corundum-type In2O3, +3.6% biaxial strain parallel to (0001) by HSE06@PBE => calculated minimum direct band gap 2.116 eV; vs expt.: unstrained In2O3 (cubic, Ia-3): band gap = 2.8 eV (direct)
CsPbIClBr (Pmmm) by GGA-PBEsol => calculated minimum direct band gap 1.284 eV
Ca3SrNb2O9 (P-3m1) by GGA-PBEsol => calculated minimum direct band gap 3.021 eV
Ba2LaNbO6 (C2/m) by GGA-PBEsol => calculated minimum direct band gap 3.260 eV
alpha-LiAlO2, [1-100] axis strained by +2.4%, remaining dimensions unchanged by HSE06@PBE => calculated minimum direct band gap 7.678 eV
LuNbO4 (P-4m2), constrained to the ScNbO4 lattice by GW (G₀W₀@PBE) (remark: doubtful: the step to a band edge, which was taken from another method's bands, may not hold here) => calculated minimum direct band gap 1.424 eV
Sn3Si3N8 (Pm), +1.2% biaxial strain in the (010) plane by r²SCAN => calculated minimum direct band gap 1.781 eV
GaCl2 (Pnna), +1.5% biaxial strain parallel to (001) by GGA-PBE => calculated minimum direct band gap 3.627 eV